DFT results

Ta$_2$Se$_4$S (Cm) was studied in PBE+D3(BJ) (remark: doubtful: the cell and its end members may not have kept one structure), where its energy of mixing from Ta2S5 and Ta2Se5 in the C2/m structure equals 11.16 meV/atom.

Ta$_2$SeS$_4$ (C2/m) was studied in MACE-MPA-0 (machine-learned potential) (remark: doubtful: it includes the strain energy of another functional's geometry), where its energy of mixing from Ta2S5 and Ta2Se5 in the C2/m structure equals 22.44 meV/atom.